Crystal  Symmetry  Case  Functional  Remark  Result
cubic aluminium  Fm-3m  Ti on one Al site paired with F displaced from the center of a second, vacant Al site, 108-site supercell  RPBE on rescaled r2SCAN geometries  the same calculation in r2SCAN missed its lab check on indium's pairs in Cu and Ag; may include binding to the vacancy beside F; the interaction reaches far, so further shells and periodic images may matter; may not be converged with the k-mesh  binding energy of the lowest-energy configuration found (positive = attractive) 0.087 eV
polar orthorhombic (Pca21) ZrO2 with uncompensated vacancies on 1.56% of the O sites  -  (001) film at -2% biaxial strain, Zr32O63 cell, uniform polarization reversal through the tetragonal structure  HSE06 on r2SCAN+rVV10 geometries  not checked against measurements  polarization reversal barrier 39.6 meV per formula unit
cubic diamond (carbon)  -  Be-C pair (Be_C–Cᵢ), charge -1, spin 1/2, about C1 symmetry, nucleus: C with 2 C at 1.25 to 1.34 Å and 1 Be at 1.59 Å, part of the defect and with the most spin  PBEsol on HSE06 geometries  this charge is never the stable one  isotropic ¹³C hyperfine coupling constant 96.0 MHz; b(¹³C) (where A∥ = a + 2b) 64.2 MHz; spin-up minus spin-down electron count in the atom's Voronoi cell 0.552 electrons
Co_3 cluster on TiN(111) with a full O termination in N lattice positions, H on every third O  -  lowest heaped or upright form  r2SCAN+rVV10  an idealized termination  minimum Co–Co distance within the cluster 2.23 angstrom; shortest bond length to surface O 1.98 angstrom; net atomic charge summed over the cluster, Bader method 0.88 e; Hirshfeld-partitioned net spin moment on the supported cluster 6.0 μB; E_adh, frozen free-cluster reference (positive = bound) 2.98 eV
amorphous In-Ga-Zn-O (In:Ga:Zn = 1:3:6)  -  Zn atom (bonded to 4 O; 2.65 Å from the defect) at interstitial H (charge +1; as a hydroxyl; nearest metals Zn at 2.3 Å, Zn at 2.4 Å, Zn at 2.5 Å, Zn at 2.6 Å and In at 2.8 Å)  HSE06 on r2SCAN geometries  such values missed their lab check; a learned potential made the glass; includes a lasting rearrangement of the glass  ⁶⁷Zn quadrupole coupling constant (C_Q) 19.1 MHz
rutile germanium oxide  -  Al-Ga pair (AlGe–GaGe), charge 0, spin 1, about Cs symmetry, nucleus: Ga with 6 O at 1.87 to 2.06 Å, part of the defect, 2.06 Å from the atom with the most spin  r2SCAN on HSE06 geometries  the isotropic part lacks core polarization; in a test radical the isotropic part was over 25% off the all-electron value  isotropic hf interaction constant a of ⁶⁹Ga -34.7 MHz; axial hyperfine coupling constant b of ⁶⁹Ga (with A∥ = a + 2b) -0.68 MHz
gas-phase ligand-exchange reaction ScH₂Cl + SiH₄ → ScH₃ + SiH₃Cl  -  -  collision-limit rate theory on r2SCAN-D4//ωB97X-D3(BJ)  not checked against measurements; no saddle was found, and the real rate may be far lower  upper-bound log₁₀[k∞(100 °C)/(cm³ molec⁻¹ s⁻¹)] -30.6; upper-bound log₁₀[k∞(200 °C)/(cm³ molec⁻¹ s⁻¹)] -26.1; upper-bound log₁₀[k∞(300 °C)/(cm³ molec⁻¹ s⁻¹)] -23.1; upper-bound log₁₀[k∞(400 °C)/(cm³ molec⁻¹ s⁻¹)] -21.0
zinc blende AlN with Zn on 12.5% of the cation sites and Sn on 12.5% of the cation sites  -  stress-free, one quasi-random Al36Zn6Sn6N48 cell  DFT-PBEsol  not checked against measurements  a-axis lattice constant 4.468 angstrom
reaction Ru(acac)3* → Ru(CH3C(O)CC(CH3)O)(acac)2* + H* on Al-terminated RuAl(100) precovered with 1.9 CH3CH(CH2)CH3 per nm²  -  1.61 nm² cell, acac: acetylacetonate  RPBE//rev-vdW-DF2  -  activation energy from the adsorbed reactant 2.44 eV; coverage-induced shift of the transition-state energy from its clean-surface value, both relative to the gas phase 0.16 eV
substitutional N at the O site in a-InGaZnO with In:Ga:Zn = 4:1:1  -  mean over sites  DFT-HSE06  a learned potential made the glass; not checked against measurements, and a related check on crystals missed; a single hole may be bound too weakly  effective two-electron correlation energy (U_eff) 0.05 eV
ferroelectric Pca2_1 Hf₀.₅Zr₀.₅O₂(001) film sandwiched between O-terminated RuO₂(100) electrodes under short-circuit conditions  -  8 cation planes thick, ordered alloy, rutile RuO2 strained to fit the film, abrupt single-domain model, polarization counted from cubic fluorite, with 1 O added for each outermost cation at its top interface, at the bottom electrode  RPBE on r2SCAN+rVV10 geometries  the same calculation in r2SCAN+rVV10 missed its lab check; carriers spilled into the film in r2SCAN+rVV10, so barriers and fields reflect a pinned band edge, not the interface; sensitive to spin; includes any change in the interface's bonding  n-type SBH difference between polarization states (away from minus toward the electrode) 1.42 eV
ordered Hf₀.₅Zr₀.₅O₂  Pc  C-H pair (C_O–Hᵢ), on the O site with 2 Hf + 1 Zr neighbours at a mean 2.11 Å, net spin 1 μB at charge +2 and 0 μB at charge +1, in a metastable form at charge +1  DD-r2SCAN  it has rearranged away from the named sites; one charge is never the lowest (negative U); the host also self-traps holes; such barriers missed their lab check, and real ones can be far lower  classical barrier to hole trapping by the defect in charge state +1, from configuration-coordinate curves 0.66 eV; Marcus activation energy for hole capture by the defect in charge state +1 0.60 eV
clean Si₀.₂₅Ge₀.₇₅(001) (2 × 1)  -  band of the antisymmetric P-H stretch of PH2 bonded to Si (one mode per cell) at the reacting site after the step PH3(g) → PH2* + H* (at the two atoms of one dimer (bare Si and bare Si)), 2.5 nm² cell  rev-vdW-DF2  the product may have lower forms  harmonic wavenumber 2269 1/cm
clean niobium (110) surface  -  ordered monolayer of the amine C4H11N (R-NH2 → RNH2*, R = butyl), 5.21 molecules per nm², 2 per cell  BEEF-vdW on rev-vdW-DF2 geometries  not checked against measurements  ΔE_rxn per molecule (vs uncoated surface + gas, negative if favourable) -0.76 eV; φ (uncoated substrate) 4.69 eV
heavily Br-doped In₂O₃ (Ia-3) with 1.04% substitution on the O sublattice (4.8×10²⁰ cm⁻³)  -  periodic array of neutral dopants, at the undoped r2SCAN lattice, no spin-orbit coupling  TASK on r2SCAN geometries  not checked against measurements  doped-to-undoped band velocity ratio at the Fermi surface, corrected for supercell band folding 1; Bloch spectral weight of the unfolded band at the Fermi level EF 98 %; contribution of bromine orbitals to the band on the Fermi surface (FS) 0.5 %; wavefunction weight of the undoped band on the replaced atom at kF 0.4 %
aminated m-HfO₂(001) with 3.8 bridging NH₂/nm² and 3.8 bridging OH/nm²  -  Mo atom (in F5Mo; bonded to 5 F, and to O of the surface) of reacted MoF6 (split into F5Mo (on O) and F (on Hf)), coverage 0.95 per nm²  r2SCAN ΔSCF on r2SCAN+rVV10 geometries  its lab check passed, but had no case like this; the surface is metastable, as it has a lower form; its calibration, in a metal, may not carry over; other products may be lower; less sure, as electrons probably drifted into a level that the hole pulls down; functionals disagree widely; less sure for a transition metal in a compound  Mo 3d5/2 core ionization energy (relative to the vacuum level of the surface with no adsorbate, calibrated using one experimental peak) 238.55 eV